r²SCAN run on yttrium scandium aluminum garnet (Ia-3d), neutral scandium on the yttrium site (Sc_Y), vs. pure elements, 80 atoms/cell finished: E_form = 1.0 eV
HSE run on TiNiSi4 (C2/m), neutral Ni vacancy, 36-atom cell, from the pure elements (remark: doubtful: it includes the strain energy of another functional's geometry) finished: E_form = 2.3 eV
GGA-PBEsol run on Ga6PSb5 (Pm), neutral antimony-site vacancy (V_Sb) (site 2 of 5), vs. pure elements, 24 atoms/cell finished: E_form = 2.4 eV
r²SCAN run on Al5AsSb4 (Imm2), neutral Sb vacancy (site 1 of 2), 50-atom cell, from the pure elements finished: E_form = 3.9 eV
HSE run on Co3Ga3Ge (R-3m), neutral germanium on the cobalt site (Ge_Co), vs. pure elements, 28 atoms/cell (remark: doubtful: it includes the strain energy of another functional's geometry) finished: E_form = 2.7 eV
r²SCAN run on HfN2Sc (P6_3/mmc), neutral nitrogen-site vacancy (V_N), vs. pure elements, 32 atoms/cell (remark: doubtful) finished: E_form = 4.1 eV
LDA run on Br4RbSTa (C2), neutral bromine-site vacancy (V_Br) (2-fold site), vs. pure elements, 28 atoms/cell (remark: doubtful: it includes the strain energy of another functional's geometry) finished: E_form = 3.6 eV
GGA-PBEsol run on La2Pd6Zn (P-3m1), neutral boron interstitial (B_i), vs. pure elements, 27 atoms/cell finished: E_form = 1.1 eV